transition-state theory on r2SCAN+rVV10 run on bare (111) face of copper, pentanenitrile adsorbed, 0.88 nm² cell, gas at 10 Pa finished: log10 of the equilibrium fractional coverage of the molecular (non-dissociated) precursor state at 250 °C, ignoring its reactions = -4.5
transition-state theory on HSE06-D3(BJ)//r2SCAN+rVV10 run on amorphous SiO₂ with 4.1×10¹⁴ OH/cm², (cyclopentadienyl)tris(dimethylamido)hafnium adsorbed on a full inhibitor layer of HCOOH (bound by HCOOH + OH* → CHO2* + H2O; 4.1 per nm²), 1.45 nm² cell, gas at 10 Pa (remark: not checked against measurements; one patch of a glass that a learned potential made; the slab has a lower form; with estimated vibrations) finished: log10 of the equilibrium fractional coverage of the molecular (non-dissociated) precursor state at 250 °C, ignoring its reactions = -9.5
binary-encounter-Bethe (BEB) theory on Hartree-Fock orbitals with an ωB97M-V threshold run on gaseous SnCl2(OtBu), name: (tert-butoxo)dichlorotin (remark: not checked against measurements) finished: total electron-impact ionization cross section at 70 eV = 20.8 Å², total electron-impact ionization cross section at 100 eV = 20.2 Å², total electron-impact ionization cross section at 200 eV = 16.0 Å², total electron-impact ionization cross section at 500 eV = 9.34 Å², total electron-impact ionization cross section at 1000 eV = 5.64 Å²
RPBE//r2SCAN+rVV10 run on fluorine-terminated (110) face of rutile SnO₂ with 4.7 bridging and 4.7 singly coordinated F per nm², etch step *SnF + HCl(g) → *SnF-Cl + H (on 1 F) (HCl splitting its H-Cl bond), 1.29 nm² cell (remark: not checked against measurements; sensitive to the slab's thickness) finished: forward activation barrier starting from the adsorbed reactant = 1.45 eV, E_TS − E_separated reactants = 1.47 eV
DFT-LDA run on layered hexagonal (held flat) GaN with Ge on 12.5% of the cation sites and compensating vacancies on 4.17% of the cation sites, stress-free, one quasi-random Ga40Ge6N48 cell (remark: not checked against measurements) finished: total energy difference with respect to the wurtzite phase = 415.4 meV per formula unit
rev-vdW-DF2 run on CCC(C)O* dissociation into CCO* and C2* on Mo(110) (remark: not checked against measurements) finished: ΔE of reaction with adsorbates at infinite separation = -0.81 eV
HSE run on O-vacancy defect near the interface of an amorphous SiO₂ film on amorphous InGaZnO₄ (model #2), 5.2 Å into the amorphous InGaZnO4 from interface 1, at a site bonded to 1 Ga + 1 In + 2 Zn (remark: one site in one model; a metastable level; the glass itself may hold the carrier; not converged with the cell's size; this method missed its lab check) finished: trap energy E_T − E_V for the +1/0 transition, with respect to the a-InGaZnO₄ valence band = 2.04 eV, energy from the +1/0 transition level up to the amorphous InGaZnO₄ CBM = 0.58 eV, trap energy E_T − E_V for the +1/0 transition, with respect to the a-SiO₂ valence band = 3.49 eV, energy from the +1/0 transition level up to the amorphous SiO₂ CBM = 3.98 eV
transition-state theory with Eckart tunneling on ωB97M-V//ωB97X-D3(BJ) run on gas-phase ligand exchange Pt(MeCp)(CH3)3 + SiH2Cl2 → PtH(MeCp)(CH3)2 + SiHCl2CH3 (remark: not checked against measurements; part of the path wasn't followed, so the barrier may be higher) finished: high-pressure-limit log₁₀(reaction efficiency per collision) at 100 °C = -28.0, high-pressure-limit log₁₀(reaction efficiency per collision) at 200 °C = -23.6, high-pressure-limit log₁₀(reaction efficiency per collision) at 300 °C = -20.6, high-pressure-limit log₁₀(reaction efficiency per collision) at 400 °C = -18.5
rev-vdW-DF2 run on (0001) surface of β-Si₃N₄ bearing 6.0 NH₂ and 6.0 NH per square nanometer, band of the N-H stretch of hydrogen-bonded NH bonded to Hf and Si (one mode per cell) at the reacting site after the step N-H* + HfCp(NMe2)3 → N-Hf(C5H5)(NMe2)2* + HNMe2, 1.5 nm² cell (remark: the product may have lower forms) finished: mean bond distance of the stretching bonds = 1.036 Å
HSE06 on r2SCAN geometries run on amorphous InGaZnO4, Zn atom (bonded to 5 O; 2.66 Å from the defect) at interstitial H (charge +1; as a hydroxyl; nearest metals Ga at 2.5 Å, Zn at 2.5 Å, Zn at 2.7 Å, Ga at 2.8 Å and Ga at 3.0 Å) (remark: such values missed their lab check; a learned potential made the glass; includes a lasting rearrangement of the glass) finished: zinc-67 quadrupolar coupling C_Q = 16.0 MHz
rev-vdW-DF2//r2SCAN+rVV10 run on 4H-SiC(0001), with one H on each top Si atom, after adsorbing 12.2 H per nm², removal of one surface atom as SiH4(g), 0.98 nm² cell (remark: not checked against measurements; a rebuilt layer, which a real surface needn't reach; an upper bound; on the hexagonally stacked one of this polytype's two terraces) finished: lowest-energy removal cost among the sites examined, any ligands taken off the surface = 2.41 eV
r2SCAN+rVV10 run on amorphous Ta₂O₅ with 4.7×10¹⁴ OH/cm², reaction O-H* + MoO2Cl2 → O-MoO2Cl* + HCl at a full inhibitor layer of butylphosphonic acid (bound by BuPO3H2 + OH* → PC4H10O3* + H2O; 4.7 per nm²), less one molecule per cell,, 1.27 nm² cell (remark: one patch of a glass that a learned potential made; the reference layer relaxed to a lower form; the slab has a lower form) finished: reacting H···Cl separation at the transition state = 1.62 Å, reacting Mo···O separation at the transition state = 1.96 Å, reacting O···H separation at the transition state = 1.18 Å, reacting Mo···Cl separation at the transition state = 4.01 Å
rev-vdW-DF2 run on splitting of cyclo[C(CH₂CH₃)(O)CHCHCHCH] into an ethylcyclopentadienyl ligand and atomic oxygen (all adsorbed) on the (111) face of rhodium (remark: this method missed its lab check) finished: E_a from the adsorbed reactant = 0.39 eV
PBEsol (partly with r2SCAN force constants) + T-matrix and Boltzmann transport run on cubic diamond (C), Bi substitutional, charge +1, no free-carrier scattering, 1e20 defects/cm³, 300 K, relaxation-time approximation (remark: the same calculation in r2SCAN missed its lab check on dopants that give free carriers; from a small supercell, whose images affect the defect strongly) finished: frequency below which phonons carry 50% of the heat = 14 THz, phonon MFP at 50% thermal conductivity accumulation = 110 nm
LAK on r2SCAN geometries run on amorphous oxide with a metal composition of In:Ga:Zn = 10:1:1, In atom (neighbours O at 2.07, 2.08 and 2.09 Å; nearest metal In at 3.20 Å; 1.69 Å from the defect) with the most spin in its sphere at an O vacancy (charge +1; the missing O was bonded to 3 In; nearest metals In at 1.7 Å, In at 2.1 Å, In at 2.7 Å, In at 3.0 Å and In at 3.5 Å) (remark: a learned potential made the glass; the structure isn't a minimum in HSE06; this form is never the stable one in HSE06) finished: local s spin magnetization inside the PAW sphere = 0.102 electrons, p-electron spin moment of the atom within its PAW sphere = 0.096 electrons, d contribution to the atomic spin moment inside the PAW sphere = 0.001 electrons
GGA-PBEsol run on Ru (P63/mmc), close-packed steps (A and B in turn) on the (0001) surface, unreconstructed, one layer high, from the vicinal (01-16) surface with terraces 7.0 Å wide, mean of two alternating steps (remark: such dipoles came out smaller than the few measured ones) finished: dipole moment per step-edge period μ_step (positive for a work function decrease) = 0.202 D
rev-vdW-DF2 run on C₂H₅* dissociation into CH₃* and CH₂* on Ir(211) (remark: this method missed its lab check) finished: E_a from the adsorbed reactant = 1.01 eV
r2SCAN+rVV10 with spin–orbit coupling run on Br on S's site in free-standing monolayer 1T-ZrS2 (remark: a shallow level, mostly set by the cell's size; depends on the cell's size; such values missed their lab check) finished: (+1/0) charge transition level above the VBM = 1.29 eV, (+1/0) charge transition level below the CBM = 0.21 eV, ε(+1/0) vs. vacuum = -5.47 eV
ωB97X-D3(BJ) run on gaseous SiCl2(SH)⁻, singlet, anion of: dichloro(sulfanyl)silicon finished: center-to-ligand Si-Cl separation = 2.196 Å, Si–S distance = 2.228 Å, Cl–Si–Cl interatomic angle = 96 deg, Cl-Si-S bond angle = 98 deg
transition-state theory on ωB97M-V//r2SCAN+rVV10 run on amorphous Al₂O₃ with 7.2×10¹⁴ OH/cm², bis(ethylcyclopentadienyl)ruthenium adsorbed on a full inhibitor layer of butylphosphonic acid (bound by BuPO3H2 + OH* → PC4H10O3* + H2O; 5.4 per nm²), less one molecule per cell,, 1.11 nm² cell (remark: not checked against measurements; one patch of a glass that a learned potential made; the reference layer relaxed to a lower form; the slab has a lower form; with estimated vibrations) finished: activation energy for molecular desorption from the Arrhenius equation at 250 °C = 0.92 eV, base-10 logarithm of the rate constant for desorption of the intact molecule in s⁻¹ at 150 °C = 7.3, base-10 logarithm of the rate constant for desorption of the intact molecule in s⁻¹ at 250 °C = 9.4, base-10 logarithm of the rate constant for desorption of the intact molecule in s⁻¹ at 350 °C = 10.8
B2GP-PLYP-D3(BJ)//ωB97X-D3(BJ) run on gas-phase dissociative ionization e⁻ + n-C3F7OCF=CF2 → CF3CF2CFOCFCF2⁺ + F + 2 e⁻, parent molecule: perfluoro(propyl vinyl ether) (remark: this method's mean absolute error is over its lab check's limit) finished: thermochemical onset at 0 K = 13.13 eV
r2SCAN ΔSCF on r2SCAN+rVV10 geometries run on bare C54-TiSi2(001), surface Ti atom (bonded to 6 Si, and to O of the adsorbate; 0.2 Å below the adsorbate-free surface's top heavy atom) beside reacted O2 (split into 2 × O (on Si and Ti)), coverage 0.64 per nm² (remark: its lab check passed, but had no case like this; the thin slab distorts; the surface is metastable, as it has a lower form; other products may be lower) finished: Ti 2p3/2 BE shift from the substrate signal = 0.19 eV, initial-state Ti 2p3/2 chemical shift referenced to the substrate signal = 0.42 eV, core-hole screening contribution to the Ti 2p3/2 BE shift relative to the substrate signal = -0.23 eV
ωB97M-V/SMD//B3LYP-D4 with no outer waters run on aqueous [SnCl2(OH)2]²⁻, seesaw, singlet finished: net atomic charge of tin from intrinsic atomic orbitals = 0.86 e, average net charge per Cl ligand from IAO population analysis = -0.76 e, mean IAO fragment charge per hydroxido ligand = -0.67 e, IAO partial charge of the most positively charged hydrogen atom = 0.359 e
scalar-relativistic r2SCAN run on isolated system of one neutral fluorine atom and one neutral sodium atom, lowest electronic state found, the interaction energy over the bare nuclei's repulsion (remark: not checked against measurements) finished: screening function at an interatomic distance of 1.4 Å = -0.000564, screening function at an interatomic distance of 1.5 Å = -0.00271